Computed values

trigonal In3AlGa2P3As3 (P31c, trigonal) / PBE / density: 4.585 g/cm^3 / average nearest-neighbor distance ⟨dNN⟩: 2.503 Å / a: 7.126 Å / c lattice constant: 13.65 Å
hexagonal close-packed Li / PBEsol / density: 0.574 g/cm^3 / ⟨d⟩ from the Li site to its 12 NNs: 3.052 Å [lab value: density = 0.544 g/cm³ (hcp, 78 K, X-ray diffraction)]
orthorhombic Sn2Zn3O5 (Imm2, orthorhombic) / r2SCAN / density: 5.502 g/cm^3 / average nearest-neighbor distance ⟨dNN⟩: 1.986 Å / a: 3.255 Å / unit-cell edge length b: 21.11 Å / c lattice constant: 4.512 Å / ⟨d⟩ from the Sn site to its 4 NNs: 2.410 Å
hexagonal ReMoTe4 (P-6m2, hexagonal) / rev-vdW-DF2 / density: 8.606 g/cm^3 / average nearest-neighbor distance ⟨dNN⟩: 2.719 Å / a: 3.587 Å / c lattice constant: 13.72 Å / ⟨d⟩ from the Re site to its 6 NNs: 2.696 Å
tetragonal ZrCd (P4/nmm, tetragonal) / PBEsol / density: 8.006 g/cm^3 / average nearest-neighbor distance ⟨dNN⟩: 3.056 Å / a: 3.104 Å / c lattice constant: 8.769 Å / ⟨d⟩ from the Cd site to its 14 NNs: 3.258 Å [lab value: a = 3.124, c = 8.75 Å (B11)]
SbBr3 (R-3) / PBE+D3(BJ) / density: 4.454 g/cm^3 / average nearest-neighbor distance ⟨dNN⟩: 2.757 Å / a: 7.007 Å / c lattice constant: 19.02 Å / ⟨d⟩ from the Br site to its 2 NNs: 2.832 Å [lab value: SbBr3 (phase not stated): density = 4.3 g/cm³ (298 K)]
rhombohedral NiF3 (R-3c, rhombohedral) / r2SCAN / density: 4.535 g/cm^3 / average nearest-neighbor distance ⟨dNN⟩: 1.860 Å / a: 4.770 Å / c lattice constant: 12.90 Å / ⟨d⟩ from the Ni site to its 6 NNs: 1.860 Å
AuAgIn (P63/mmc) / PBEsol / density: 12.63 g/cm^3 / average nearest-neighbor distance ⟨dNN⟩: 2.769 Å / a: 4.738 Å / c lattice constant: 5.675 Å / ⟨d⟩ from the Ag site to its 11 NNs: 2.943 Å